Calculated properties

We ran RPBE ΔSCF on r2SCAN+rVV10 geometries on a surface Rh atom (bonded to 9 Rh, and to Cl of the adsorbate; 0.1 Å above the adsorbate-free surface's top heavy atom; one of 2 alike) beside intact adsorbed SiMe2Cl2 on bare (111)-oriented rhodium surface (at a coverage of 1.01/nm²) (remark: its lab check passed, but had no case like this; at best metastable, as a reacted form is lower) and found that its Rh 3d5/2 core-level binding energy (CLBE, Fermi-level reference, aligned to one measured peak) is 306.82 eV and its Rh 3d5/2 BE shift from the substrate signal is -0.40 eV.
We ran one-shot HSE06 on r2SCAN+rVV10 orbitals and geometries on a free-standing wurtzite (P6_3mc) GaN(10-10) slab with 6 cation layers (2×1 cell, bare, 1 Y_Ga per 33 Å² cell, dopants in the second cation layer) (remark: not checked against measurements) and found that its solution energy (taking up rock-salt YN and giving off wurtzite GaN) is 1.208 eV per Y.
We ran LAK on r2SCAN geometries on zinc-blende SiC (3C, F-43m) with 6.25% O substitution on the Si sublattice (3.0×10²¹ dopants/cm³) (neutral dopants in a periodic supercell, undoped r2SCAN lattice parameters, C_2v site symmetry, without SOC) (remark: not checked against measurements) and found that its computed mean energy of the lowest majority-spin impurity band in the gap above the valence band edge is 0.16 eV, its computed E_IB,bottom − E_V for the lowest majority-spin impurity band in the gap is -0.07 eV, its computed lowest majority-spin in-gap IB top above the VBM is 0.36 eV, its electron occupancy of the lowest spin-up (majority) impurity band in the gap is 100 %, its localisation on the O atom of the lowest majority-spin in-gap impurity band is 15 % and its percentage of the lowest majority-spin in-gap impurity band on the neighbors of O is 44 %.
We ran HSE06 on a boron atom occupying a silicon lattice site neighboring nitrogen on the oxygen site in sinoite (disilicon dinitride oxide) (charge +1, spin 1/2, about C1 symmetry, nucleus: B with 3 N at 1.47 to 1.48 Å, part of the defect, 3.42 Å from the atom with the most spin) (remark: in a test radical the isotropic part was over 25% off the all-electron value) and found that its isotropic ¹¹B hyperfine coupling constant is -0.02 MHz and its b(¹¹B) (A∥ = a + 2b) is 0.53 MHz.
We ran HSE06 on a lanthanum atom occupying a zirconium lattice site neighboring a lanthanum atom occupying a zirconium lattice site in baddeleyite (zirconia) (charge -1, spin 1/2, about C1 symmetry, nucleus: Zr with 7 O at 2.07 to 2.20 Å, 2.18 Å from the atom with the most spin) (remark: this charge is never the stable one; the isotropic part is numerically unsure by about 3 MHz; the isotropic part lacks core polarization) and found that its isotropic component of the ⁹¹Zr hyperfine tensor is 11.3 MHz.
We ran DD-PBE0 on HSE06 geometries on a silicon atom occupying a lanthanum lattice site neighboring a lanthanum monovacancy in hexagonal lanthanum oxide (charge -1, spin 1/2, about C1 symmetry, nucleus: O with 1 O at 2.40 Å and 4 La at 2.48 to 3.04 Å, with the most spin) (remark: this charge is never the stable one) and found that its ¹⁷O isotropic hyperfine coupling constant is -39.8 MHz, its A_dip(¹⁷O) (A∥ = A_iso + 2A_dip) is -110 MHz, its C_Q(¹⁷O) is -12.9 MHz and its site spin magnetisation (Voronoi-cell integration) is 0.746 electrons.
When the reaction AlH(CH3)2* → Al(CH3)2* + H* on Al-terminated γ-TiAl(110) precovered with 8.8 Cl per nm² (1.37 nm² of surface per periodic cell) is calculated with r2SCAN+rVV10//rev-vdW-DF2 (remark: the same calculation in rev-vdW-DF2 missed its lab check on clean surfaces' barriers; the layer has a lower arrangement that the search missed; the surface itself rearranges; counts from the reactant's rearranged layer; the top may be too high, as its layer is in a higher form than the reactant's; the search may have missed a lower arrangement of the layer; may include a further rebuilding of the surface; the layer is metastable; the slab's lower magnetic state isn't used; it binds differently on the clean surface), the ΔΔE_TS (covered − clean, each vs. gas phase) is 0.86 eV.
We ran r2SCAN ΔSCF on r2SCAN+rVV10 geometries on a C atom (in C6H16NSi; bonded to H, 2 C and N; one of 2 alike) of reacted SiH3(NiPr2) (split into C6H16NSi (on Al and O) and H (on Al)) on clean α-Al2O3(0001) (at a coverage of 0.73/nm²) (remark: not checked against measurements; other products may be lower) and found that its core-level C 1s binding-energy shift (relative to C bonded to H, N and 2 C in gaseous SiH3(NiPr2)) is -0.02 eV.
We ran r2SCAN+rVV10 on the reaction PH3(g) → PH2* + H* (dissociative adsorption) at two neighbouring top atoms (bare C and bare C) on 4H-SiC(000-1) that is otherwise covered with H (cell cross-section 0.98 nm² parallel to the surface) and found that its zero-point energy correction to the activation energy from the adsorbed state is -0.06 eV, its zero-point vibrational contribution to the energy of the activated complex, relative to the separated reactants is 0.08 eV, its zero-point vibrational contribution to ΔE_ads in the pre-reaction state is 0.14 eV and its zero-point energy correction to the reaction energy from the separated reactants to the product is 0.17 eV.
When AlSb (F-43m) with Se replacing 1.56% of the Sb atoms (2.7×10²⁰ cm⁻³) (periodic doping, neutral charge state, lattice vectors held at pristine r2SCAN+rVV10 values, SOC off) is calculated with TASK on r2SCAN geometries (remark: not checked against measurements; its carriers are neither clearly free nor bound), the VBM shift upon doping, with host-core alignment is -0.023 eV, the spectral weight P_Km(k) of the valence band edge state is 98 % and the selenium character of the valence band edge is 0.3 %.
When a C atom (bonded to 3 H and C; one of 2 alike) of intact adsorbed Ru(EtCp)2 on (100)-oriented Si0.5Ge0.5 with a bare surface (tilted dimers, p(2×2) superstructure) (at a coverage of 0.82/nm²) is calculated with PBEsol ΔSCF on r2SCAN+rVV10 geometries (remark: its lab check passed, but had no case like this; one random arrangement of the alloy; partly dissociated, with a bond stretched by over 18%), the E_B(C 1s) (adsorbate-free surface E_vac = 0, calibrated to one experimental line) is 289.87 eV.
When a polar o-phase (Pca21) Hf0.5Zr0.5O2 (101) film with 8 layers of metal ions and vacuum on both sides (polar along c, Hf and Zr ordered in alternate layers, after adsorption of 5 H2O on each face of the 37 Å² cell) is calculated with r2SCAN+rVV10 (remark: not checked against measurements; the bare film is only metastable; some molecules are loosely bound and turn easily; sensitive to the arrangement of H), the IP − IP_bare (each from the bulk valence band edge and averaged over both faces) is -0.18 eV.
We ran r2SCAN on diffusion of the pair of substitutional S and a vacancy on Ru sites along the Σ7 (321)[-111] symmetric tilt grain boundary in CsCl-type RuAl (remark: not checked against measurements; the defect's lowest form includes an antisite, and might come apart) and found that its segregation energy relative to the same defect in bulk RuAl (negative = favourable) is -1.50 eV.
We ran ωB97X-D3(BJ) on gaseous Ru(CO)3(NCMe)⁻ (doublet, rearranged, anion of: (acetonitrile)tricarbonylruthenium) and found that its shortest Ru–C distance is 1.849 Å and its Ru-N internuclear distance is 2.260 Å.
We ran HSE06 ΔSCF on r2SCAN geometries on an O atom (neighbours Zn at 1.97 Å (which has 4 O), Zn at 2.02 Å (5 O), In at 2.13 Å (6 O), In at 2.17 Å (6 O)) in In-Zn-O in the amorphous phase (In:Zn at. ratio 2:1) (undefected host, quenched structure no. 5) (remark: not checked against measurements; a learned potential made the glass) and found that its E_B(O 1s) − ⟨E_B(O 1s, defect-free film)⟩ is 0.21 eV.
We ran optB88-vdW on rev-vdW-DF2 geometries on an ordered monolayer of the phosphonic acid C4H11O3P (R-PO(OH)2 → RPO3H* + ½ H2, R = butyl) on bare (111)-oriented palladium surface (remark: not checked against measurements; r2SCAN+rVV10's magnetism here may be an artefact; a small difference, which magnifies errors) and found that its differential reaction energy per molecule from 3.81 to 4.36 molecules/nm² (negative = favorable) is -0.9 eV and its differential reaction energy per molecule from 4.36 to 5.09 molecules/nm² (negative = favorable) is -0.7 eV.
We ran DD-r2SCAN on an indium atom occupying a gallium lattice site neighboring a native nitrogen interstitial in wurtzite gallium nitride (spin magnetic moments of 1 and 0 μB in charge states 0 and -1, respectively) (remark: the pair isn't bound at some charges) and found that its transition level ε(-/0) measured from the VBM is 2.89 eV and its transition level ε(-/0) measured down from the CBM is 0.81 eV.
We ran rev-vdW-DF2//r2SCAN+rVV10 on the ligand transfer F* + AlCl2(CH3) → Cl* + AlFCl(CH3), which hands Cl to a top Si atom (originally bonded to 3 O and 1 F) on F-covered amorphous SiO2 (4.1 F atoms/nm²) (simulation cell with a 1.45 nm² cross-section parallel to the surface) (remark: r2SCAN+rVV10 missed its lab check on barriers; a higher saddle may lie on the way; one patch of a glass that a learned potential made; the surface is metastable, as it has a lower form) and found that its activation energy from the adsorbed state is 0.95 eV, its ΔE_TS (relative to the separated reactants) is 0.26 eV, its E_TS − E_products(ads) is 0.78 eV and its overall barrier height with desorption, max(E_j − E_i) for state j after state i is 0.95 eV.
We ran r2SCAN on tungsten-doped cubic SrTiO3 (space group Pm-3m), 12.5% Ti-site substitution, 2.1×10²¹ cm⁻³ (periodically repeated neutral dopants, lattice constants fixed at the undoped r2SCAN values, no SOC) (remark: not checked against measurements) and found that its VBM shift upon doping, with host-core alignment is -0.237 eV, its spectral weight P_Km(k) of the valence band edge state is 99 %, its tungsten character of the valence band edge is 0.0 %, its dopant-induced CB edge shift (host-core reference) is -0.184 eV, its remaining spectral weight at the bottom of the conduction band is 70 % and its W contribution to the conduction band minimum is 29 %.
We ran r2SCAN on an O atom (neighbours Ga at 1.87 Å (which has 4 O), Zn at 1.95 Å (4 O), Zn at 2.24 Å (5 O), In at 2.26 Å (6 O); 2.58 Å from the defect) at an O vacancy (charge +2; the missing O was bonded to 1 In, 1 Ga and 2 Zn; nearest metals Zn at 2.2 Å, Zn at 2.4 Å, Ga at 2.5 Å, In at 2.6 Å and Ga at 3.5 Å) in amorphous InGaZnO4 (remark: such values missed their lab check; a learned potential made the glass) and found that its ¹⁷O quadrupole coupling constant (C_Q) is -1.69 MHz and its electric field gradient asymmetry parameter is 0.66.
When the elementary step SiClF* → SiCl* + F* at the Co/Si-terminated (110) surface of CoSi2 is calculated with harmonic transition-state theory on RPBE//rev-vdW-DF2, the log₁₀ of the forward rate constant k_f (s⁻¹) at 200 °C is 5.3, the log₁₀ of the forward rate constant k_f (s⁻¹) at 300 °C is 6.6, the log₁₀ of the forward rate constant k_f (s⁻¹) at 400 °C is 7.5 and the log10 of the site-normalized backward rate constant in s⁻¹ at unit coverages, 300 °C is 4.0.
We ran HISS on oxygen interstitial close to the amorphous Al2O3/amorphous InGa3Zn2O8 interface (4.4 Å into amorphous InGa3Zn2O8 from interface 1, bonded to 1 In + 2 O at charge +2 and to 1 Ga + 1 In + 1 Zn at charge -2) (remark: one site in one model; shallow levels aren't counted; the defect moves or rebonds away from this site; its depth differs with its charge) and found that its stable charge state at the VBM of amorphous InGa3Zn2O8 is 2 e and its equilibrium charge state at E_F = E_C in a-InGa3Zn2O8 is -2 e.
When the band of the symmetric Ge-Si stretch of SiH2 bonded to two Ge (one mode per cell) at the reacting site before the step SiH2* → SiH* + H* (bridging neighbouring atoms of two dimers in one row (Ge and Ge)) on (2×1)-reconstructed Si(001) with all other surface sites left bare (cell covering 2.4 square nanometres) is calculated with rev-vdW-DF2 (remark: less sure, as it couples to atoms that were held), the harm. freq. is 301 cm-1.
When the reaction S-H* + AlMe3 → S-AlMe2* + CH4 (first ligand exchange) on zinc-blende-structure ZnS(110) with one H2S on each top Zn, two intact for every one split into SH and H (cell cross-section 1.22 nm² parallel to the surface) is calculated with r2SCAN+rVV10 (remark: the reference surface relaxed to a lower form), the TS distance between the H and C atoms that become bonded is 1.59 Å, the TS distance between the Al and S atoms that become bonded is 3.57 Å, the R(S-H) in the transition-state geometry, bond broken is 1.57 Å, the R(Al-C) in the transition-state geometry, bond broken is 2.08 Å and the lower bound on the size of the imaginary frequency along the reaction coordinate at the TS is 785 cm-1.
When a cobalt atom occupying a scandium lattice site in cubic scandium oxide (Ia-3) (lattice site of multiplicity 8 and Wyckoff letter a, bonded to 6 O, bond lengths averaging 2.12 Å) is calculated with DD-RSH-CAM (remark: the carriers may be the host's own; a charge may not be stable; a further charge may be stable; this method missed its lab check), the most positive stable charge is 4 e.
We ran r2SCAN+rVV10 on monoclinic P21/c ZrO2 co-doped with Ge (3.12%) and Sn (3.12%) on the cation sublattice (unstressed, disorder represented by a single Zr30GeSnO64 quasirandom cell) and found that its O effective coordination number is 3.3 and its mean bond length around O is 2.129 Å.
When a-In-Sn-O (In:Sn = 1:1) containing an H_i defect (E_F = E_C, 12 sampled sites capable of trapping electrons) is calculated with DD-PBE0 (remark: a learned potential made the glass; not checked against measurements), the proportion of sites with equilibrium charge state +1 is 100 %.
When an aluminum atom occupying an yttrium lattice site neighboring a nitrogen atom occupying an oxygen lattice site in bixbyite yttrium oxide (charge +2, C1 symmetry, local vibrational mode: the 5th highest of 5) is calculated with r2SCAN (remark: its lab check passed, but had no case like this; may lie within the host's longitudinal optical band), the Δω_harm (¹⁴N → ¹⁵N at the defect N) is -2.4 cm-1 and the ¹⁶O → ¹⁸O isotope shift of the harmonic frequency for an O atom 1.81 Å from the defect Al atom is -14.7 cm-1.
When Ca-segregated Cu(111)/Ru(0001) coincidence interface (A = 0.72 nm² per solute, coincidence lattice of 13:12 surface meshes, azimuthal rotation 16.1°, Ru strained by -2.7% and -2.7%) is calculated with PBEsol (remark: the same calculation in r2SCAN missed its lab check; an idealized interface, with no sites tried inside the Ru; the conductor would break within itself first), the Rice-Wang change in work of separation per solute atom, solute on the Cu fracture surface (negative if embrittling) is -1.88 eV.
When an N vacancy with added F near the interface of Si3N4 on the polar faces of GaN (3.9 Å into the GaN from interface 1, the Ga face, (0001), of GaN against Si3N4) is calculated with HISS (remark: one site in one model; not checked against measurements), the binding energy of F relative to a free F atom (positive if bound), charge state +2 before and after binding is 6.48 eV, the binding energy of F relative to a free F atom (positive if bound), charge state +1 before and after binding is 4.18 eV, the binding energy of F relative to a free F atom (positive if bound), charge state 0 before and after binding is 4.66 eV, the E_bind(F) (relative to the isolated atom, ε_F at the VBM of GaN, positive if exothermic) is 5.57 eV, the energy released on binding a free F atom with the Fermi level in the middle of the GaN band gap is 5.29 eV and the E_b vs. free F atom (E_F = E_c of GaN, > 0 if bound) is 4.24 eV.
When the gas-phase reaction Ru(OH)F4 + H2O → Ru(OH)2F3 + HF is calculated with transition-state theory with Eckart tunneling on CCSD(T)//ωB97X-D3(BJ) (remark: the same calculation in ωB97M-V missed its lab check on rates; needs a change of spin, so may be far slower; overstated, as the saddle lies below the reactants; its basis overbinds saddles with such heavy atoms, so the barrier is probably too low), the lg(k/cm³ molecule⁻¹ s⁻¹) for reaction on the quartet spin surface at 100 °C and p → ∞ is -9.3, the lg(k/cm³ molecule⁻¹ s⁻¹) for reaction on the quartet spin surface at 200 °C and p → ∞ is -9.3, the lg(k/cm³ molecule⁻¹ s⁻¹) for reaction on the quartet spin surface at 300 °C and p → ∞ is -9.7 and the lg(k/cm³ molecule⁻¹ s⁻¹) for reaction on the quartet spin surface at 400 °C and p → ∞ is -10.2.
We ran r2SCAN+rVV10 on a bilayer of GaSe-type In2SeTe (Se-In-In-Te from the bottom) in AbbA CbbC stacking (stacking sequence read from the bottom up, capital letters denote anions) (remark: not checked against measurements) and found that its computed band gap E_g is 1.20 eV.